First-principles data

| Compound | Space group | Case | Functional | Remark | Result |
|---|---|---|---|---|---|
| pyrochlore In2Si2O7 | - | (001) in-plane biaxial strain of +2% | DFT-r2SCAN | - | reciprocal of the direction-averaged inverse hole effective mass 1.599 m_0; strain energy Es 11.30 meV/atom; mean biaxial stress (tension positive) 9.636 GPa |
| HfSn2S6 | C2/m, No. 12 | - | r2SCAN+D3(BJ) | - | reciprocal of the direction-averaged inverse hole effective mass 0.755 m_0 |
| C2N4O4S3 | C2/c, No. 15 | (001) in-plane biaxial strain of -3% | r2SCAN+D3(BJ) | - | reciprocal of the direction-averaged inverse hole effective mass 3.335 m_0; strain energy Es 2.518 meV/atom; mean biaxial stress (tension positive) -1.007 GPa |
| NaYO2 | R-3m, No. 166 | - | MVS | doubtful | reciprocal of the direction-averaged inverse hole effective mass 1.173 m_0 |